In-Ga-Zn oxide (amorphous, 3:2:1 metal atomic ratio), O atom (bonded to 2 In and 1 Ga; 3.23 Å from the defect) at interstitial H (charge +1; as a hydroxyl; nearest metals In at 2.5 Å, Zn at 2.5 Å, Zn at 2.8 Å, In at 2.9 Å and In at 3.0 Å) by DFT (r2SCAN) (remark: not checked against measurements; a learned potential made the glass; without the cell's charged background, about 0.2 eV higher per unit of positive charge; with the core hole its sign may differ) -> O 1s BE shift (initial state only) vs. mean O BE of the defect-free film 0.11 eV, initial-state O 1s core-level shift (CLS) from the same atom's binding energy in the pristine structure 0.02 eV
gas-phase formation of WH2Br3 and AlH2Br from WHBr4 and AlH3 via ligand exchange by PW6B95-D3(BJ)//ωB97X-D3(BJ) (remark: not checked against measurements; strong spin-orbit coupling is left out) -> ΔH of reaction at 298 K -71.5 kJ/mol
the reaction Ir(C2H4)2(Cp)* → Ir(C2H4)(Cp)* + C2H4* on Ir(111) precovered with 7.4 O per nm², 1.61 nm² cell by r²SCAN+rVV10//rev-vdW-DF2 (remark: the same calculation in rev-vdW-DF2 missed its lab check on clean surfaces' barriers; the barrier may be far too high, as the path may not begin at the reactant's lowest pose; any barrier to entering the layer is left out; DFT didn't follow the whole path) -> apparent activation barrier, referenced to the gas-phase reactant -0.43 eV
GaAs (F-43m) with Zr on 6.25% of the Ga sites (1.4×10²¹ cm⁻³), periodic array of neutral dopants, at the undoped r2SCAN lattice, no spin-orbit coupling by DFT (r2SCAN) (remark: not checked against measurements) -> net magnetic moment per dopant 1 μ_B, magnetic moment of the zirconium atom 0.50 μ_B, magnetic moment on the neighbours of Zr -0.04 μ_B
oxygen-doped 2H-MoSe2 (P63/mmc) at a doping level of 3.2×10²⁰ atoms/cm³ (1% Se-site substitution), layered crystal in bulk form, neutral dopant superlattice, r2SCAN+rVV10 cell parameters of the undoped host, SOC excluded by r²SCAN on r²SCAN+rVV10 geometries (remark: the same calculation in HSE06 missed its lab check) -> computed doping-induced change in the separation of the host-like conduction and valence band edges -0.004 eV
clean rhodium (111) surface, ordered monolayer of the sulfonic acid C8H18O3S (R-SO3H → RSO3* + ½ H2, R = octyl), coverage 4.6 molecules nm⁻², 2 per surface cell by r²SCAN+rVV10 on rev-vdW-DF2 geometries (remark: this kind of calculation missed its lab check; such changes were mostly too negative) -> work function shift relative to the uncoated surface -1.40 eV
the aqueous cleavage of the Si-O bond of Si(OH)F2-OH by H2F3⁻, 3 further explicit waters, etchant at 1 mol/L, associative path by ωB97M-V/C-PCM//B3LYP-D4 (remark: this method missed its lab check) -> free energy of the pre-reaction complex with respect to the isolated reactants at 25 °C 9.5 kJ/mol, ΔG at 25 °C from the separated reactants to the first transition state (Si–F bond formation with hydrogen transfer) 33.9 kJ/mol, ΔG of the first intermediate (adduct) vs. separated reactants at 25 °C -4.5 kJ/mol, relative Gibbs energy of TS2 (hydrogen transfer, 25 °C, separated reactants as zero) 23.6 kJ/mol, Gibbs free energy change from the separated reactants to the second intermediate, an adduct, at 25 °C 4.0 kJ/mol, TS3 free energy vs. free reactants (Si-O bond rupture, 25 °C) 24.1 kJ/mol
β-gallia (C2/m), N_i, uncharged, spin magnetic moment 1 μ_B by DFT (PBEsol) -> shortest N–O interatomic distance 1.33 angstrom, k_stretch(N–O) for the nearest O 39.4 eV/Å², shortest N–Ga interatomic distance 1.88 angstrom, k_stretch(N–Ga) for the nearest Ga 14.0 eV/Å², 2nd shortest N-Ga interatomic distance around N 1.93 angstrom, k_stretch(N–Ga) for the 2nd closest Ga atom to N 11.1 eV/Å²
In-Ga-Zn oxide (amorphous, 1:3:2 metal atomic ratio), Ga atom (bonded to 5 O at 1.83 to 2.18 Å), pristine, quenched model 6 by HSE06 on r²SCAN geometries (remark: such values missed their lab check; a learned potential made the glass) -> NQCC C_Q for Ga-71 -25.3 MHz
layer of C adatoms on the Al-terminated (10-11) surface of Ni2Al3, supercell area of 1.21 nm² by rev-vdW-DF2 (remark: the surface itself rearranges; lies above a mixture of thinner and denser layers in rev-vdW-DF2) -> WF at 5.8 per nm² 4.51 eV, average QTAIM (Bader) charge per adsorbate at 5.8 nm⁻² -2.66 e, WF at 8.3 per nm² 4.47 eV
Hf-doped wurtzite Al0.75Sc0.25N with Hf on 6.25% of cation sites and charge-compensating vacancies on 2.08% of cation sites, +1% biaxially strained (0001) film, disorder represented by a single Al32Sc12Hf3N48 SQS, concerted polarization flip through the flat-layered hexagonal structure by DFT (PBEsol) (remark: the same calculation in r2SCAN+rVV10 missed its lab check; real films switch at far lower fields) -> intrinsic coercive field from the maximum slope of the switching path, forward 12.9 MV/cm, theoretical intrinsic coercivity from the steepest slope of the polarization-reversal path, backward 12.3 MV/cm
interstitial Ni in amorphous Y2O3, for q = 0, averaged over cells with only the lowest-energy site of each counted by DFT (r2SCAN) (remark: a learned potential made the glass) -> net atomic charge of Ni from Bader analysis 0.05 e, net spin magnetization 0.0 μ_B